Compound & Space group & Case & Functional & Remark & Result & measured \\
\hline
WMoCrC3 & P3m1 & - & PBEsol+DMFT & - & largest local d moment surviving at long times in the paramagnet 0.075 Bohr magnetons; max. instantaneous d moment 1.851 Bohr magnetons & - \\
Ba-Sr-Pd compound Ba₆Sr₂Pd & Fm3̄m, #225 & - & DFT (PBEsol) & - & VRH shear modulus G 5.67 GPa; Young's modulus (Voigt–Reuss–Hill average) 14.51 GPa; single-crystal elastic constant C11 14.40 GPa; single-crystal elastic constant C12 9.26 GPa; single-crystal elastic constant C44 9.56 GPa; polycrystalline Poisson's ratio ν (Hill average) 0.280 & - \\
Y-Pt-Ga-Al compound YPt₄GaAl₂ & R3̄m, #166 & Zn atom occupying a Ga lattice site, substituted fraction x = 1/4 & hybrid DFT (HSE06) & - & density of states within about 0.4 eV of the Fermi energy 0.216 states/eV per atom & - \\
GeSi₃ (001) surface & Pmmn, #59 & H-terminated 21.9 Å slab & HSE12 & - & ionization potential 5.15 eV & - \\
Ge₂O₈SiSn & Imm2, #44 & - & DFT (PBEsol) & - & bulk modulus K 229 GPa & - \\
C₃Si₄Sn (112̄0) surface & R3m, #160 & slab thickness = 6.6 Å & DFT (r2SCAN) & - & density of states within about 0.2 eV of the Fermi energy 0.129 states/eV per atom & - \\
La-Rh compound La₄Rh₃ & I4̄3d, #220 & neutral antisite Rh on the La sublattice, 28 atoms/cell & mBEEF & - & density of states within about 0.4 eV of the Fermi energy 0.606 states/eV per atom & - \\
cesium potassium sulfide (Cs₃KS₂) & P4̄m2, #115 & Bi atom occupying a S lattice site, substituted fraction x = 1/8 & DFT (PBEsol) & - & M_tot per cell 1 Bohr magnetons; largest local spin magnetic moment μ_spin 0.589 Bohr magnetons & - \\
Au-Sn-Bi compound AuSnBi & P3m1, #156 & (112̄0) surface, slab thickness = 6.3 Å & DFT (PBEsol) & - & density of states within about 0.2 eV of the Fermi energy 0.527 states/eV per atom & - \\
cesium ruthenium oxide (Cs₄RuO₄) & C2/m, #12 & (010) surface, slab thickness = 13.2 Å & DFT-LDA & - & net magnetic moment μ 0.22 μ_B/atom & - \\
CuSScSe₂Sr & Cmcm, #63 & - & DFT (PBEsol) & - & conduction-band effective mass 0.62 mₑ & - \\
tungsten digermanide (WGe₂) & - & thin (101)-oriented layer, around 12 Å in thickness & hybrid DFT (HSE06) & - & density of states within about 0.2 eV of the Fermi energy 0.320 states/eV per atom & - \\
HfIr2In & I4/mmm & neutral In-on-Hf antisite, 32-atom cell, from the pure elements & hybrid DFT (HSE06) & doubtful: it includes the strain energy of another functional's geometry & ΔEf 2.55 eV & - \\
scheelite yttrium lithium fluoride & - & - & GW (G0W0 from r²SCAN) & - & calculated Eg 11.66 eV & band gap = 10.48 eV \\
LiH₃N₃C₃O₃Cl & R3m, #160 & S atom occupying a Cl lattice site, substituted fraction x = 1/4 & r²SCAN+D3(BJ) & doubtful: it relaxed to a cell whose proportions differ from the given one's by over 8% & M_tot per cell 1 Bohr magnetons; largest local spin magnetic moment μ_spin 0.513 Bohr magnetons & - \\
lanthanum silver cadmium phosphide (LaAgCdP₂) & P3m1, #156 & Ni atom occupying an Ag lattice site, substituted fraction x = 1/9 & DFT-LDA & doubtful: it includes the strain energy of another functional's geometry & substitution energy E_sub 0.22 eV & - \\
As₂Ba₃Cu₂O₂Sr & Pm, #6 & - & DFT (PBEsol) & - & enthalpy of formation -1.44 eV/atom & - \\
As₂F₁₂Mn & - & isolated sheet & hybrid DFT (HSE06) & - & conduction band minimum below the vacuum level 5.20 eV & - \\
CSbTi₆ & R3̄, #148 & Ge atom occupying a Sb lattice site, substituted fraction x = 1/4 & DFT (r2SCAN) & - & density of states within about 0.4 eV of the Fermi energy 0.722 states/eV per atom & - \\
LaMnNP & P4/nmm, #129 & - & PBEsol+DMFT & - & largest local d moment surviving at long times in the paramagnet 1.078 Bohr magnetons; max. instantaneous d moment 2.131 Bohr magnetons & - \\
BaNi3Ge2 & P63/mmc & In substituting for Ge, 1 in 12 & PET-OMat-S (machine-learned potential) & - & substitution energy E_sub 0.91 eV & - \\
MgYNi2Ga2 & P-3m1 & (10-10) surface, 7.2 Å film & SevenNet-l3i5 (machine-learned potential) & - & γ_surf 1.05 J/m2 & - \\
Sc-Hf-Al compound Sc₄HfAl₂ & R3̄m, #166 & (112̄0) surface, slab thickness = 9.6 Å & hybrid DFT (HSE06) & - & calculated Eg 0.00 eV & - \\
Al₄AsP₃ (112̄0) surface & P3m1, #156 & slab thickness = 9.7 Å & DFT (PBEsol) & - & conduction band minimum below the vacuum level 4.00 eV & - \\
cobalt(II) telluride (CoTe) & P4/nmm, #129 & isolated sheet, 3 ML & hybrid DFT (HSE06) & - & density of states within about 0.2 eV of the Fermi energy 0.730 states/eV per atom & - \\
Cr-Pt-Au compound CrPt₆Au & P4/mmm, #123 & Ga atom occupying a Pt lattice site (next to 4 Au and 8 Pt), substituted fraction x = 1/24 & DFT (PBEsol) & - & density of states within about 0.4 eV of the Fermi energy 1.004 states/eV per atom; spin polarization near EF 32.49 %; largest local spin magnetic moment μ_spin 2.202 Bohr magnetons & - \\
calcium copper oxide (Ca₃Cu₂O₅) & Immm, #71 & - & SevenNet-0 (machine-learned potential) & - & mean atomic volume 12.5 A^3/atom & - \\
Ca-Y-Ir compound CaYIr₄ & F4̄3m, #216 & Lu atom occupying an Y lattice site, substituted fraction x = 1/4 & vdW-DF-cx & - & density of states within about 0.4 eV of the Fermi energy 0.791 states/eV per atom & - \\
Mg2GaAl2 & P2/m & (100) surface, 13.0 Å film & rMS-RPBEl & - & density of states within about 0.2 eV of the Fermi energy 0.396 states/eV per atom & - \\
La2O3 & R-3c & - & DFT (r2SCAN) & - & VRH shear modulus G 41.91 GPa; Young's modulus (Voigt–Reuss–Hill average) 111.2 GPa; single-crystal elastic constant C11 212.7 GPa; single-crystal elastic constant C12 121.2 GPa; single-crystal elastic constant C13 70.38 GPa; single-crystal elastic constant C33 105.9 GPa & - \\
Yb-Hg compound YbHg₂ & P6/mmm, #191 & - & PET-OMat-S (machine-learned potential) & - & bulk modulus K 66 GPa & - \\
calcium magnesium oxide (Ca₃MgO₄) & Pmmm, #47 & Au atom occupying a Mg lattice site, substituted fraction x = 1/4 & r²SCAN+D3(BJ) & - & substitution energy E_sub 5.70 eV & - \\